First-principles data

Task: estimate the PBEsol on HSE06 geometries result for a defect pair of an oxygen monovacancy and hafnium-site niobium in monoclinic HfO2 (charge 0, spin 1/2, on the O site with 4 Hf at a mean 2.20 Å, about C1 symmetry, nucleus: O with 1 Nb at 2.04 Å and 2 Hf at 2.05 to 2.11 Å, 2.04 Å from the atom with the most spin) (remark: the sign means little, as η is near 1).
Answer: electric quadrupole interaction constant eQV_zz/h of O-17 1.30 MHz